Calculated properties

| Crystal | Functional | Interfacial distance [Å] |
|---|---|---|
| film of CuAu(101) on baddeleyite-structured zirconia(111) | r2SCAN+rVV10 | 1.87 |
| film of platinum(001) on B-terminated tantalum diboride (0001) | r2SCAN+rVV10 | 1.86 |
| Pb(111) on MgSiN2(010) (β-NaFeO2 structure) | r2SCAN+rVV10 | 2.57 |
| film of zirconium(0001) on yttrium fluoride (001) | r2SCAN+rVV10 | 1.83 |